DFT results

β-Si3N4(0001) with 6.0 NH2 and 6.0 NH per nm², reaction N-H* + P(NMe2)3 → N-P(NMe2)2* + HNMe2 (first ligand exchange), 1.50 nm² cell; r2SCAN+rVV10; highest occupied level of the slab (before the step, relative to vacuum): -4.24 eV; lowest unoccupied level of the slab (before the step, relative to vacuum): -0.54 eV; change in the cell's outward dipole (at the transition state, from the surface before the step): 0.37 e Å; Hirshfeld charge of the reacting H atom (at the transition state): 0.09 e
fluorinated bixbyite Y2O3(111) (F: 9.3 nm⁻²), etch step *YF3 + *O + HF(g) + HF(g) → *YF3-F + *O-H + HF(g) (HF splitting its H-F bond over YF3 and O, with a second HF as the proton's relay), 1.94 nm² supercell; r2SCAN+rVV10 (remark: one edge is a state of the slab's back; the surface has many forms, and lower ones may exist); highest occupied level of the slab (before the step, relative to vacuum): -5.62 eV; lowest unoccupied level of the slab (before the step, relative to vacuum): -2.05 eV; highest occupied level of the slab (after the step, with any gaseous product gone, relative to vacuum): -5.79 eV; lowest unoccupied level of the slab (after the step, with any gaseous product gone, relative to vacuum): -2.21 eV
α-cristobalite SiO2(101) with 4.9 single silanols per nm², reaction O-SiH2(NEt2)* + H2O → O-SiH(NEt2)(OH)* + H2 (co-reactant's ligand exchange; following O-H* + SiH2(NEt2)2 → O-SiH2(NEt2)* + HNEt2; the grafted Si is bonded to one O of the surface), 1.63 nm² cell; r2SCAN+rVV10; highest occupied level of the slab (after the step, with any gaseous product gone, relative to vacuum): -5.93 eV; lowest unoccupied level of the slab (after the step, with any gaseous product gone, relative to vacuum): -1.01 eV; change in the cell's outward dipole (after the step, with any gaseous product gone, from the surface before the step): 0.02 e Å
otherwise H-covered Si(001)-2×1, reaction C3H7* → H* + C3H6(g) (β-hydride elimination; the group's β H atom goes to the Si atom that bore the alkyl) at the two atoms of one dimer (Si-C3H7 and Si-H), 2.36 nm² cell; r2SCAN+rVV10 (remark: its k-points omit Γ, so the gap may be too wide); highest occupied level of the slab (before the step, relative to vacuum): -5.27 eV; lowest unoccupied level of the slab (before the step, relative to vacuum): -3.30 eV; highest occupied level of the slab (after the step, with any gaseous product gone, relative to vacuum): -5.38 eV
bare In0.5Ga0.5As(110), etch step *Ga + *AsH2 + HCl(g) → *Ga-Cl + AsH3(g) (HCl turning AsH2 into AsH3, with its Cl going to Ga; once the site has reacted with 2 HCl), 1.46 nm² cell; r2SCAN+rVV10 (remark: its k-points omit Γ, so the gap may be too wide; the alloy is an ordered stand-in); highest occupied level of the slab (before the step, relative to vacuum): -5.71 eV; lowest unoccupied level of the slab (before the step, relative to vacuum): -4.10 eV; highest occupied level of the slab (after the step, with any gaseous product gone, relative to vacuum): -5.98 eV
(100) surface of Si0.5Ge0.5 in the 2×1 reconstruction with one Cl at each end of every dimer, etch step (*Si)GeCl3 + *Si-Cl → *Si-*Si + GeCl4(g), where the two that stay were already bonded before the step (GeCl4 leaving, with a neighbour's Cl; once the site has reacted with 2 HCl), scission of the 2.43 Å bond at the Ge with starting bonds Ge-Cl 2.15, 2.15, 2.15 Å and Ge-Si 2.43 Å, in-plane cell area 1.22 nm²; r2SCAN+rVV10 (remark: includes the strain of a crowded layer; its k-points omit Γ, so the gap may be too wide; may include the relief of strain in an etched pit; one random arrangement of the alloy); highest occupied level of the slab (after the step, with any gaseous product gone, relative to vacuum): -6.25 eV; lowest unoccupied level of the slab (after the step, with any gaseous product gone, relative to vacuum): -5.12 eV
Ge(100)(2×1) with two H atoms per dimer (one on each Ge), etch step (*Ge)2(*GeH)Ge(NH2) + HCl(g) → (*Ge)2GeCl(NH2) + *GeH2 (HCl breaking the Ge-Ge dimer bond), 1.28 nm² supercell; r2SCAN+rVV10 (remark: its k-points omit Γ, so the gap may be too wide); highest occupied level of the slab (before the step, relative to vacuum): -4.74 eV; lowest unoccupied level of the slab (before the step, relative to vacuum): -3.35 eV
fluorinated bixbyite In2O3(111) (F: 10.1 nm⁻²), etch step *InF4 + HCl(g) → *InF4-Cl + H (on 1 F) (HCl splitting its H-Cl bond), 1.78 nm² supercell; r2SCAN+rVV10 (remark: one edge is a state of the slab's back; the surface has many forms, and lower ones may exist); highest occupied level of the slab (before the step, relative to vacuum): -7.67 eV; lowest unoccupied level of the slab (before the step, relative to vacuum): -6.16 eV
amorphous Si2N2O with 1.7 NH2, 3.4 OH and 3.4 NH per nm², etch step (*N)(*O)2Si(NH2) + H2O(g) → (*O)2Si(NH2)(OH) + *NH (H2O breaking the Si-N back bond), at the Si that starts bonded to O at 1.63, O at 1.64, N at 1.71 and N at 1.72 Å, whose 1.72 Å bond breaks, 1.18 nm² cell; r2SCAN+rVV10 (remark: one patch of a glass that a learned potential made; one site of one small amorphous model; the surface is metastable, as it has a lower form); highest occupied level of the slab (before the step, relative to vacuum): -5.58 eV; lowest unoccupied level of the slab (before the step, relative to vacuum): -1.15 eV